Simulation summary

Formula; Case; measured; Theory; Remark; Result
MoSSe; atomically thin sheet; -; DFT-HSE06; doubtful; electron affinity 3.43 eV
CdI2-type NiTe2; -; formation enthalpy -0.304 eV/atom (298 K); DFT-PBEsol; -; formation energy -0.27 eV per atom